Computed values

Calculations on Si(NCO)4 adsorbed on bare Cu(111) surface (0.88 nm² cell, gas at 10 Pa) with transition-state theory on rev-vdW-DF2//r2SCAN+rVV10 (remark: this method missed its lab check on desorption) yield a log10 of the fractional coverage of physisorbed or chemisorbed intact molecules in equilibrium with the gas at 250 °C, not counting reactions of -9.0. With transition-state theory on optB88-vdW//r2SCAN+rVV10, we obtain for GaCl3 adsorbed on a full inhibitor layer of aniline (bound by aniline → C6H6N* + ½ H2; 4.5 per nm²), less one molecule per cell, on clean (100) surface of TiN (1.78 nm² cell, gas at 10 Pa) (remark: not checked against measurements; with estimated vibrations) a log10 of the fractional coverage of physisorbed or chemisorbed intact molecules in equilibrium with the gas at 250 °C, not counting reactions of 0.0.